With DD-PBE0 on HSE06 geometries, we obtain for the C-B pair (CSi–BSi) in beta-Si3N4 (charge +1, spin 1, about Cs symmetry, nucleus: N with 1 B at 1.61 Å and 1 Si at 1.81 Å, with the most spin) an isotropic ¹⁴N hyperfine coupling a of 26.0 MHz, an axial ¹⁴N hyperfine coupling b (A∥ = a + 2b) of -20.1 MHz, a quadrupole coupling eQVzz/h of ¹⁴N of -3.27 MHz and a net spin on the atom (in its Voronoi cell) of 1.547 electrons. With HSE06 ΔSCF on r2SCAN+rVV10 geometries, we obtain for a Hf atom (bonded to 4 Cl, and to 2 O of the surface) of intact adsorbed HfCl4 on amorphous HfO2 with 6.7 OH per nm² (coverage 0.84 per nm²) (remark: its lab check passed, but had no case like this; one small patch, and a learned potential made the glass; its calibration, in a metal, may not carry over; less sure for a transition metal in a compound) a core-level Hf 4f7/2 binding energy (from the vacuum level of the adsorbate-free surface, calibrated to one measured line) of 21.80 eV. With HSE06 (partly with r2SCAN force constants) + T-matrix and Boltzmann transport, we obtain for Ge incorporated on the Al sublattice (GeAl) in wurtzite AlN (#186) (charge +1, no free-carrier scattering, 1e20 defects/cm³, averaged over directions) (remark: the same calculation in r2SCAN missed its lab check on dopants that give free carriers; the defect's scattering is probably a little low) a lattice thermal conductivity at 300 K (free paths limited by boundaries to 20 nm) of 30.9 W/(m K), a lattice thermal conductivity at 300 K (free paths limited by boundaries to 100 nm) of 67.6 W/(m K) and a lattice thermal conductivity at 300 K (free paths limited by boundaries to 1000 nm) of 119 W/(m K). Calculations on BaSb2 (P21/m) (r2SCAN structure, axes b < a < c) with LAK + Boltzmann transport with a constant mean free path (remark: not checked against measurements; without dispersion, so weakly bound layers or chains may lie too far apart; its Fermi surface is small, so slight doping could change this greatly) yield a transverse orbital magnetoresistance Δρ/ρ (averaged over three axes, with field times mean free path at 100 T nm) of 9.1 %, a transverse orbital magnetoresistance Δρ/ρ (averaged over three axes, with field times mean free path at 1000 T nm) of 280 %, a longitudinal orbital magnetoresistance Δρ/ρ (averaged over three axes, with field times mean free path at 100 T nm) of 3.8 % and a longitudinal orbital magnetoresistance Δρ/ρ (averaged over three axes, with field times mean free path at 1000 T nm) of 30 %. With ωB97M-V//ωB97X-D3(BJ), we obtain for gaseous Ni(CO)(N2) (name: carbonyl(dinitrogen)nickel) (remark: not checked against measurements; unsure, as CCSD(T) disagrees; the double hybrid and the other functionals disagree) a vertical ionization energy of 7.30 eV and an adiabatic ionization energy of 7.02 eV. With LAK + Boltzmann transport with a constant relaxation time, we obtain for Zr5Rh2In4 intermetallic (#55) (r2SCAN structure, axes c < a < b) (remark: the same calculation in r2SCAN missed its lab check on Hall coefficients for a constant mean free path; so anisotropic that a polycrystal's value can lie far from the mean) an ordinary weak-field Hall coefficient at 295 K (negative if electron-like) (field along a) of -7.36 ×10⁻¹⁰ m³/C, an ordinary weak-field Hall coefficient at 295 K (negative if electron-like) (field along b) of -3.27 ×10⁻¹⁰ m³/C, an ordinary weak-field Hall coefficient at 295 K (negative if electron-like) (field along c) of -3.28 ×10⁻¹⁰ m³/C and an ordinary weak-field Hall coefficient at 295 K (negative if electron-like) (averaged over directions) of -4.64 ×10⁻¹⁰ m³/C. Calculations on the reaction 1/2 O2(g) → O(surface) on clean Al(110) surface after uptake of 13.3 O atoms/nm² (0.90 nm² cell) with r2SCAN+rVV10 (remark: this method missed its lab check; a rebuilt layer, which a real surface needn't reach) yield a mean reaction energy (from zero up to this coverage) of -4.93 eV and a mean reaction energy (from 8.9 per nm² up to this coverage) of -5.17 eV. With RPBE on r2SCAN+rVV10 geometries, we obtain for W single atom on free-standing 1L 1H-MoS2 with an opposite-face S divacancy at minimum separation, at 2% biaxial tensile strain (remark: not checked against measurements) a barrier to pass through the sheet from where it lands of 2.27 eV.